Computed values

Compound & Space group & Case & Functional & Result \\
\hline
MgLa$_{2}$Co$_{2}$ & Immm, No. 71 & (010) facet, 5.7 Å film & rMS-RPBEl & electronic density of states near the Fermi level (within about 0.2 eV) 0.721 states/eV per atom \\
CaPtAl2 & R3m & (11-20) surface, 6.5 Å film & GGA-PBEsol & electronic density of states near the Fermi level (within about 0.2 eV) 0.614 states/eV per atom \\
Ba$_{3}$Ga$_{2}$Si$_{4}$ & C2/m, No. 12 & (110) facet, 7.9 Å film & GGA-PBEsol & electronic density of states near the Fermi level (within about 0.2 eV) 0.444 states/eV per atom \\
Nb$_{3}$VGa$_{2}$C$_{2}$ & P3m1, No. 156 & - & r²SCAN & electronic density of states near the Fermi level (within about 0.2 eV) 0.469 states/eV per atom \\
CaLa$_{4}$N$_{4}$ & I4/m, No. 87 & - & HSE & electronic density of states near the Fermi level (within about 0.2 eV) 0.423 states/eV per atom \\
Ti$_{2}$Ta$_{2}$Ru$_{3}$Cu & R3m, No. 160 & (11$\bar{2}$0) facet, 4.4 Å film & r²SCAN & electronic density of states near the Fermi level (within about 0.2 eV) 0.937 states/eV per atom \\
NbNi$_{2}$Te$_{2}$Se & P2$_{1}$/m, No. 11 & 2D form, 2 layers & r2SCAN+D3(BJ) & electronic density of states near the Fermi level (within about 0.2 eV) 0.436 states/eV per atom \\
ordered Hf$_{0.5}$Ti$_{1.5}$Mn & P4/mmm, No. 123 & - & GGA-PBEsol & electronic density of states near the Fermi level (within about 0.2 eV) 1.191 states/eV per atom \\
NbRuNiAl & F$\bar{4}$3m, No. 216 & (110) facet, 6.4 Å film & r²SCAN & electronic density of states near the Fermi level (within about 0.2 eV) 0.624 states/eV per atom \\
Ta$_{6}$W$_{5}$Al & Immm, No. 71 & (001) facet, 6.8 Å film & r²SCAN & electronic density of states near the Fermi level (within about 0.2 eV) 0.855 states/eV per atom \\
RhCo$_{2}$ & P4/nmm, No. 129 & (100) facet, 3.9 Å film & r²SCAN & electronic density of states near the Fermi level (within about 0.2 eV) 1.026 states/eV per atom; spin polarization ratio near the Fermi energy -45.87 %; maximum site-projected spin moment 2.110 Bohr magnetons \\
fcc palladium & - & (311) facet, 5.8 Å film & HSE & electronic density of states near the Fermi level (within about 0.2 eV) 1.035 states/eV per atom \\